Calculated properties

* Al5PdIr4 [P4/mmm]: r2SCAN stiffness coefficient c11 425 GPa, stiffness coefficient c12 120 GPa, stiffness coefficient c13 173 GPa, stiffness coefficient c33 296 GPa, stiffness coefficient c44 127 GPa, stiffness coefficient c66 125 GPa